crystal	space group	system	expt.	functional	remark	theoretical band gap [eV]
LaRu2GeSi	I4mm, no. 107	under biaxial strain of +1.5% in the (001) plane	-	r2SCAN	-	0.00
CdCr2VO6	R3, no. 146	-	-	HSE06	doubtful: the run may have ended in a false, metastable or unconverged electronic or spin state	0.00
Nb2AlC	P6_3/mmc, no. 194	using the Zr2AlC cell parameters	unstrained Nb2AlC (MAX phase, P63/mmc): band gap 0 eV (a metal, no gap)	HSE06	-	0.00
C5H5ClIN	P2_1/m, no. 11	-2.25% uniaxial deformation along [001]	-	GW (G₀W₀@r2SCAN)	-	4.64
C2H6N10O2	P-1	at 6 GPa	-	DD-RSH-CAM	-	5.54
Ti2NbSn	Cmcm, no. 63	-	-	BLYP	-	0.00
CdZnHfSe4	I-4	-	-	PBE0	-	3.42
Mn3Fe4Co	P2/m, no. 10	-	-	PBEsol+DMFT	-	0.00
CuInSi2O6	R3, no. 146	-	-	M06-SX	-	2.94
ZnNi2Br6	P-31m	on the lattice of CdNi2Br6	-	PBEsol+DMFT	-	3.88
Cu2AlBSe4	Ama2	-	-	HSE06	-	1.04
Pb3HgTe4	P4/mmm, no. 123	under an applied pressure of 2 GPa	-	HSE06	-	0.00